Computed values

| Compound | Symmetry | System | Method | p-type Seebeck coefficient S (CRTA, p = 10²¹ cm⁻³, T = 900 K) [μV/K] | Hole conductivity effective mass at p = 10²¹ cm⁻³ and 900 K [m₀] | p-type Fermi surface complexity factor Nv*K* (10²¹ cm⁻³, 900 K) | (S²σ)_max for hole doping (CRTA, τ = 10 fs, T = 900 K) [μW/(cm K²)] | (S²σ)_max for hole doping along the highest-PF axis (CRTA, τ = 10 fs, T = 900 K) [μW/(cm K²)] | p-type PF_best/PF_worst at 900 K and the optimal doping for the best axis |
|---|---|---|---|---|---|---|---|---|---|
| Y3AlO6 | Cmc2_1 | temperature: 900, bands: hse06, doping: 21 | Boltzmann transport at a constant relaxation time (r²SCAN's bands fitted to HSE06's, with spin-orbit coupling) | 162 | 2.90 | 0.7 | 25.8 | 68.1 | 23.6 |